GLLB-SC predicts that Sr2PtSe [P4/mmm, no. 123] has a hole mass (harmonic mean over directions) of 0.665 m_e.
DFT-PBEsol predicts that KH3N3C3O3Cl [R3m, no. 160] (remark: doubtful: it relaxed to a cell whose proportions differ from the given one's by over 8%) has a hole mass (harmonic mean over directions) of 5.774 m_e, an elastic constant C11 of 15.17 GPa, an elastic constant C12 of 11.88 GPa, an elastic constant C13 of 3.20 GPa and an elastic constant C33 of 3.45 GPa.
DFT-PBEsol gives CsBaP [P4/nmm, no. 129] a hole mass (harmonic mean over directions) of 0.968 m_e, a shear modulus (Hill average) of 5.49 GPa, a Young's modulus (Hill average) of 14.79 GPa, an elastic constant C11 of 28.34 GPa and an elastic constant C12 of 4.47 GPa.
DFT-PBEsol gives ScBiS3 [R3c] a hole mass (harmonic mean over directions) of 0.932 m_e, a shear modulus (Hill average) of 25.01 GPa, a Young's modulus (Hill average) of 66.72 GPa, an elastic constant C11 of 104.4 GPa and an elastic constant C12 of 60.19 GPa.
TASK predicts that La5YO9 [P3m1] (remark: doubtful) has a hole mass (harmonic mean over directions) of 4.307 m_e.
DFT-r2SCAN gives Be2CdZnSe4 [R3m, no. 160] a hole mass (harmonic mean over directions) of 0.485 m_e.
HISS predicts that NaSrRhF6 [P312, no. 149] (remark: doubtful) has a hole mass (harmonic mean over directions) of 8.859 m_e.
vdW-DF2 predicts that Mg3Zn3S2Te4 [Cm, no. 8] (remark: doubtful) has a hole mass (harmonic mean over directions) of 0.547 m_e.
DFT-PBEsol predicts that NaAgGe2H6 [Pm] has a hole mass (harmonic mean over directions) of 0.688 m_e, a shear modulus (Hill average) of 6.30 GPa, a Young's modulus (Hill average) of 16.05 GPa, a Poisson's ratio (Hill average) of 0.273 and a longitudinal speed of sound in a polycrystal of 2.438 km/s.
DFT-r2SCAN predicts that BaAg2SiSe2Te2 [C2, no. 5] has a hole mass (harmonic mean over directions) of 0.373 m_e.
DFT-PBEsol predicts that Sc4S4TeSe [C2/m, no. 12] has a hole mass (harmonic mean over directions) of 0.284 m_e, a shear modulus (Hill average) of 33.88 GPa, a Young's modulus (Hill average) of 84.56 GPa, a Poisson's ratio (Hill average) of 0.248 and a longitudinal speed of sound in a polycrystal of 5.224 km/s.
optB88-vdW gives CsLiH2 [R3m, no. 160] (remark: doubtful) a hole mass (harmonic mean over directions) of 0.932 m_e.
DFT-PBEsol predicts that ScIn2AlN4 [Cmmm, no. 65] (remark: doubtful: two programs disagree under PBEsol) has a hole mass (harmonic mean over directions) of 0.444 m_e.
rMGGAC gives AgGa2BiTe2 [I-4m2, no. 119] a hole mass (harmonic mean over directions) of 0.163 m_e.
DFT-HSE06 gives MgZn2Se3 [Cm, no. 8] a hole mass (harmonic mean over directions) of 0.383 m_e and an energy of mixing from MgSe and ZnSe in the R3m structure of 10.63 meV/atom.
WC gives TlLaSTe [R3m] a hole mass (harmonic mean over directions) of 0.304 m_e.